Simulation summary

A free-standing [100] nanowire (d = 0.48 nm) of cubic trimolybdenum silicide (Mo$_{3}$Si) [Pm$\bar{3}$n, No. 223] (periodic Mo$_{4}$Si$_{2}$ cell of 6 atoms, current parallel to the wire, at 300 K) was studied in PBEsol on rescaled r2SCAN geometries (remark: not checked against measurements; gapped, so only thermal carriers conduct and the value is very unsure), where its Sharvin conductance equals 0.0367 G₀, its G$_{ballistic}$/A equals 0.0161 ×10¹⁵ S/m², its bulk-normalized ballistic conductance per area equals 0.0198 and its conductivity ratio σ/σ$_{bulk}$ assuming equal, constant relaxation times equals 0.0109. Within ωB97M-V with measured sublimation enthalpies and rev-vdW-DF2's formation energy of the solid, the reaction TaBr5(g) + 9 SiH3Cl(g) → TaSi2(s) + 5/2 SiBr2(g) + 9/2 SiCl2(g) + 27/2 H2(g) (remark: this method missed its lab check) is found to have a Δ$_{r}$H(298 K) of 7.30 eV. The 24 Ga atoms in amorphous InGaZnO4 (cooled at 270 K/ps) (defect-free, quenched sample 5) was studied in r²SCAN (remark: not checked against measurements; a learned potential made the glass), where its standard deviation of the initial-state Ga 1s core-level shift across atoms equals 0.23 eV, its lowest initial-state Ga 1s core-level shift (CLS) with respect to the mean binding energy equals -0.40 eV and its maximum initial-state Ga 1s binding-energy shift relative to the mean over these atoms equals 0.54 eV. a γ-TiAl(110) slab with one Mg-for-Al substitution in the top atomic layer of its Al-terminated surface (Miller indices refer to the four-atom cell) was studied in r2SCAN+rVV10 on rescaled rev-vdW-DF2 geometries (remark: the same calculation in rev-vdW-DF2 missed its lab check on pure metals; the slab may have a lower magnetic state), where its E$_{sub}$ (Mg replacing Al, solid Mg and Al as references) equals 0.24 eV and its segregation energy E$_{seg}$ with respect to the same type of site at a depth of 5.5 Å (negative if this site is favoured) equals -1.25 eV. tetragonal PdTl$_{2}$ [I4/mcm, No. 140] (at the r2SCAN equilibrium geometry) was studied in r2SCAN + spin-orbit coupling, where its (ρ₀λ)_a, constant mean free path equals 15.2 ×10⁻¹⁶ Ω m², its product of bulk resistivity and electron mean free path for current along c, with constant mean free path equals 18.7 ×10⁻¹⁶ Ω m² and its ρλ (constant λ, from direction-averaged σ) equals 16.2 ×10⁻¹⁶ Ω m². V_O–H complex near the a-Al$_{2}$O$_{3}$/a-InGa$_{3}$Zn$_{2}$O$_{8}$ interface (within non-crystalline Al$_{2}$O$_{3}$, 5.2 Å from interface no. 1) was studied in TASK (remark: one site in one model; the passivant doesn't stay bonded at the defect; the same calculation in HSE06 missed its lab check), where its (+3/+1) charge transition level above the a-InGa$_{3}$Zn$_{2}$O$_{8}$ VBM equals 1.51 eV. Within RPBE at r2SCAN's lattice, a substitutional C dopant next to a Co interstitial in elemental silicon-I (charge 0, C2v symmetry, local vibrational mode: the highest of 3 found about its light atoms) (remark: further local modes may be missing) is found to have an ω$_{harm}$ (64-site cell, 1 k-point) of 632 cm^-1. Within r2SCAN+rVV10, Rh_6 cluster on monolayer MoSe$_{2}$ (lowest-energy flat-lying configuration) (remark: the flat form isn't level) is found to have a shortest Rh-Rh bond length in the cluster of 2.49 angstrom, a nearest-neighbor distance to a surface Se atom of 2.30 angstrom, a q$_{B}$(cluster) of 0.04 e, a net spin magnetization of the cluster by Hirshfeld partitioning of 3.6 Bohr magnetons and an E$_{adh}$, frozen free-cluster reference (positive = bound) of 8.01 eV. the gas-phase dissociative electron attachment e⁻ + RuCpMe → RuMe⁻ + Cp was studied in r2SCAN-D4//ωB97X-D3(BJ) (remark: not checked against measurements), where its thermodynamic energy threshold E$_{thr}$ at 0 K equals 3.01 eV. Within LC-ωPBE-D3(BJ)/SMD//B3LYP-D4, the aqueous cleavage of the Si-O bond of SiF3-OSi(OH)3 (a cluster model of SiO2) by two HF (3 further explicit waters, etchant at 1 mol/L, its parts already together, associative path) (remark: this method missed its lab check; the change with temperature is unreliable) is found to have a decadic logarithm of the Eyring–Polanyi rate per bond in s⁻¹ at 80 °C with the pre-formed etchant complex at 1 mol dm⁻³ of 5.0. Within HSE06, O vacancy near the amorphous Al$_{2}$O$_{3}$/amorphous SiO$_{2}$ interface (within a-SiO$_{2}$, 4.5 Å beyond interface 2, first shell of 2 Si) (remark: one site in one model; shallow levels aren't counted) is found to have a preferred charge state for a Fermi level at the valence band top of amorphous Al$_{2}$O$_{3}$ of 2 e and a most stable charge state when E$_{F}$ lies at the CBM of a-Al$_{2}$O$_{3}$ of 0.00 e. Within PBEsol (partly with r2SCAN force constants) + T-matrix and Boltzmann transport, Mg on C's site in C [Fd-3m] (charge +1, 3 unpaired electrons, no free-carrier scattering, 1e20 defects/cm³) (remark: the same calculation in r2SCAN missed its lab check on dopants that give free carriers; leaves out scattering by the defect's spin or reorientation; from a small supercell, whose images affect the defect strongly) is found to have a lattice thermal conductivity (LTC) at T = 200 K of 1050 W m-1 K-1, a lattice thermal conductivity (LTC) at T = 400 K of 523 W m-1 K-1 and a lattice thermal conductivity (LTC) at T = 600 K of 433 W m-1 K-1. Within ωB97M-V/SMD//B3LYP-D4, the second transition state in the aqueous cleavage of the Si-Cl bond of Si(OSiH3)(OH)2-Cl (a cluster model of SiO2 with leftover Cl) by HF (3 further explicit waters, etchant at 1 mol/L, associative path; at this point: Si-Cl breaks) is found to have a Wiberg bond order between the central Si and the leaving Cl of 0.34, a q$_{IAO}$(central Si) of 1.89 e and an IAO charge q(Cl) of the leaving atom of -0.69 e. Within ωB97M-V//ωB97X-D3(BJ), the gas-phase dissociative ionization e⁻ + isoprene → CH2CHCCH2⁺ + CH3 + 2 e⁻ (parent molecule: 2-methyl-1,3-butadiene) is found to have a thermodynamic energy threshold E$_{thr}$ at 0 K of 11.23 eV. Within r²SCAN, the O-doped (11$\bar{2}$1)[1$\bar{1}$00] symmetric tilt grain boundary in hcp Ru (interstitially segregated, 4.77 solute atoms per square nanometre) (remark: the solute changed the boundary's structure) is found to have a d$_{min}$(O-Ru) of 1.98 angstrom, a Bader charge of the O solute of -0.99 e and a normal expansion relative to the clean grain boundary of 0.38 angstrom. gaseous PtO2⁺ (doublet, cation of: platinum dioxide) was studied in PBE0-D3(BJ)//ωB97X-D3(BJ), where its electronic energy of the S = 3/2 state relative to the S = 1/2 state equals 0.42 eV. Within RPBE//r2SCAN+rVV10, the reaction HF(g) → HF(surface, split or whole) on α-cristobalite SiO$_{2}$(101) with an initial single-silanol density of 4.9 nm⁻², following HF adsorption at 3.7 nm⁻² (simulation cell with a 1.63 nm² cross-section parallel to the surface) (remark: not checked against measurements) is found to have a ΔE$_{r}$ averaged over coverage from 0 to this value of -0.65 eV and an average reaction energy from 2.5 per nm² to this coverage of -0.38 eV. Within optB88-vdW//r2SCAN+rVV10, the reaction O-H* + Hf(OtBu)4 → O-Hf(OtBu)3* + tBuOH (Hf(OtBu)4 = tetrakis(tert-butoxo)hafnium) at a full inhibitor layer of (dimethylamino)trimethylsilane (bound by SiMe3(NMe2) + H* → SiC3H9* + C2H7N; 2.5 per nm²) on a-HfO$_{2}$ slab with 6.7 surface OH per nm² (cell footprint 1.19 nm²) (remark: not checked against measurements; a surface atom is drawn up, over an unknown barrier; one patch of a glass that a learned potential made; the top may be a constrained point on the way into the layer) is found to have a ΔE$_{TS}$ (vs. separated reactants) of -0.11 eV and an increase in TS energy caused by the inhibitor, relative to the uninhibited surface, each at its best site of 1.94 eV. the cyclo[CH$_{2}$CH$_{2}$CH$_{2}$CHCH] ring adsorbed on Si-terminated IrSi(011) (b < a < c setting) was studied in detailed balance with unit sticking on r2SCAN+rVV10//rev-vdW-DF2 (remark: the same calculation in rev-vdW-DF2 missed its lab check on binding energies), where its log10(k$_{d}$/s⁻¹) for desorption at 200 °C equals 3.5, its log10(k$_{d}$/s⁻¹) for desorption at 300 °C equals 6.0 and its log10(k$_{d}$/s⁻¹) for desorption at 400 °C equals 7.8. 2H-phase MoSe$_{2}$ (P63/mmc) with 6.25% substitution of P for Se (dopant density 2.0×10²¹ cm⁻³) (bulk layered material, ordered neutral dopants, lattice constants fixed at pristine r2SCAN+rVV10 values, SOC neglected) was studied in TASK on r2SCAN+rVV10 geometries (remark: not checked against measurements; its carriers are neither clearly free nor bound), where its change in energy on doping of the lowest level arising from the conduction band edge splitting equals 0.045 eV, its spectral weight carried by the lowest level arising from the conduction-band-edge splitting equals 74 %, its energy shift on doping of the second-lowest component of the split conduction band minimum equals 0.102 eV and its spectral weight of the second-lowest level formed by splitting of the conduction band edge E$_{c}$ equals 14 %. A freestanding 2.93-nm-thick (100)-oriented thin film of cubic PtAl [P2$_{1}$3, No. 198] (24 atomic layers, both surfaces Al/Pt-terminated and cut 0.92 Å above the next Al/Pt plane, T = 300 K, transport along the higher-conductivity in-plane <100> direction, projected onto atomic spheres) was studied in r²SCAN, where its relative contribution of atomic layer 7 from the top (aluminum and platinum) to the ballistic conductance equals 2.9 %, its relative contribution of atomic layer 8 from the top (aluminum and platinum) to the ballistic conductance equals 3.0 %, its relative contribution of atomic layer 9 from the top (aluminum and platinum) to the ballistic conductance equals 2.6 %, its relative contribution of atomic layer 10 from the top (aluminum and platinum) to the ballistic conductance equals 2.9 %, its relative contribution of atomic layer 11 from the top (aluminum and platinum) to the ballistic conductance equals 2.8 % and its relative contribution of atomic layer 12 from the top (aluminum and platinum) to the ballistic conductance equals 2.6 %. Within r2SCAN+rVV10, lone Au atom on a substrate-free pristine 1T-HfSe$_{2}$ single layer (at the site with the largest binding energy) is found to have a distance of the atom from the monolayer mid-plane of 1.96 angstrom, a q$_{Bader}$(Au) of -0.15 e, a nearest-neighbour Au–Se distance of 2.37 angstrom and a nearest-neighbour Au–Hf distance of 2.74 angstrom. Within ωB97M-V//ωB97X-D3(BJ), the gas-phase dissociation MoO2Cl(NEt2)⁺ → MoO2Cl + NEt2⁺ (rearranged) (remark: not checked against measurements; the ion is at best metastable) is found to have a 0 K dissociation energy of -0.16 eV. Within r2SCAN-D4//ωB97X-D3(BJ), dissociative electron attachment to gas-phase MoO$_{2}$ClI yielding I⁻ and MoO$_{2}$Cl (remark: not checked against measurements) is found to have a thermodynamic energy threshold E$_{thr}$ at 0 K of 0.02 eV.